| Compound | Symmetry | Case | Theory | ΔHf [eV atom⁻¹] |
|---|---|---|---|---|
| trigonal GaAlNAs | P3m1 | - | DFT-PBE | -0.23 |
| Y2Al2SiGe | C2/m | 2 + 2 superlattice | DFT (LDA) | -0.72 |